| formula | space group | case | functional | remark | result |
|---|---|---|---|---|---|
| α-quartz SiO2 | P3221 | Tc on Si's site, charge +2, spin 1/2, about C2 symmetry, nucleus: O with 2 Si at 1.58 to 1.63 Å, 4.1 Å from the atom with the most spin, mean of 2 alike | HSE06 hybrid DFT | - | ¹⁷O isotropic hyperfine coupling constant -0.87 MHz; ¹⁷O anisotropic hfi parameter (A∥ − a)/2 -0.88 MHz; ¹⁷O quadrupole coupling constant -5.53 MHz; η 0.19; spin density integrated over the atom's Voronoi cell 0.004 electrons; local p-channel spin population (PAW-sphere projection) 0.003 electrons |
| monoclinic hafnium(IV) oxide | - | Mn(Hf), charge +1, spin 2, about C1 symmetry, nucleus: O with 3 Hf at 2.05 to 2.14 Å, 5.19 Å from the atom with the most spin | PBEsol on HSE06 geometries | the ground state is unsure | ¹⁷O isotropic hyperfine coupling constant -2.01 MHz; ¹⁷O anisotropic hfi parameter (A∥ − a)/2 -4.43 MHz; spin density integrated over the atom's Voronoi cell 0.114 electrons |